Simulation summary

Compound, Space group, Case, Method, Result
(111) L12 AuCu₃ surface, -, -, PBE, WF 4.86 eV
chalcopyrite CuAlS2, I-42d, (101) surface, "HSE06, with the vacuum from r²SCAN", ionisation energy (IE) of the most stable crystal face calculated with HSE06 6.32 eV; E_vac − E_C (HSE06) 3.17 eV